{"formula": "baddeleyite-type HfO₂", "case": "La substitutional on Hf (La_Hf), total magnetic moment 1 μB for q = 0 and 0 μB for q = -1", "xc": "HSE06", "mass-weighted displacement ΔQ between the charge states (0/-1) [amu^½ Å]": 3.59, "largest displacement of an atom between the charge states (0/-1) [Å]": 0.24}
{"formula": "diamond cubic Si", "sg": "Fd-3m", "case": "Ge on Si's site next to a vacancy of Si, net spin 1 μB at charge +1 and 0 μB at charge 0", "xc": "DD-r2SCAN", "remark": "the spin is unsure", "mass-weighted displacement ΔQ between the charge states (+1/0) [amu^½ Å]": 6.24, "largest displacement of an atom between the charge states (+1/0) [Å]": 0.40}
{"formula": "β-Si3N4", "sg": "P63/m", "case": "Se on N's site, on the N site with 3 Si neighbours at a mean 1.73 Å, net spin 1 μB at charge +2 and 0 μB at charge +1, in a metastable form at charge +1", "xc": "HISS", "mass-weighted displacement ΔQ between the charge states (+2/+1) [amu^½ Å]": 1.24, "largest displacement of an atom between the charge states (+2/+1) [Å]": 0.16}
{"formula": "4H-SiC", "case": "Hg substitutional on Si (Hg_Si), at the h site of Si, total magnetic moment 3 μ_B for q = +1 and 2 μ_B for q = 0", "xc": "DD-r2SCAN", "mass-weighted displacement ΔQ between the charge states (+1/0) [amu^½ Å]": 1.11, "largest displacement of an atom between the charge states (+1/0) [Å]": 0.06}
{"formula": "alpha-quartz SiO₂", "case": "Re substitutional on Si (Re_Si), total magnetic moment 1 μB for q = +2 and 2 μB for q = +1", "xc": "HSE06", "mass-weighted displacement ΔQ between the charge states (+2/+1) [amu^½ Å]": 2.38, "largest displacement of an atom between the charge states (+2/+1) [Å]": 0.27}
{"formula": "wurtzite GaN", "case": "F substitutional on N (F_N), total magnetic moment 1 μB for q = +1 and 0 μB for q = 0", "xc": "HSE06", "remark": "one charge is never the lowest (negative U)", "mass-weighted displacement ΔQ between the charge states (+1/0) [amu^½ Å]": 5.06, "largest displacement of an atom between the charge states (+1/0) [Å]": 0.47}